CoTi3Se6 (space group R-3)
functional: DFT-r2SCAN
net magnetic moment μ: 0.00 μB/atom

K2Cu3RhF12 (space group C2)
functional: DFT-r2SCAN
net magnetic moment μ: 0.00 μB/atom